DFT results

* CH₃CH₂O adsorbed on F-precovered Ir(111) with 11.6 F atoms per nm², 1.03 nm² cell: rev-vdW-DF2 minimum bond length from adsorbed-species oxygen to surface iridium 2.16 Å, d_C–H of the adsorbed species 1.10 Å, internal C-C bond length of the adsorbate 1.50 Å, d_C–O of the adsorbed species 1.49 Å